First-principles data

HSE06 hybrid DFT predicts that Hg1 Mg4 S2 Se3 (R3m) (+1.2% [11-20]/[0001] shear strain) has a computed energy gap of 1.69 eV.
HSE06 hybrid DFT predicts that CdHg2ZnTe4 (I-4) has a computed energy gap of 0.81 eV.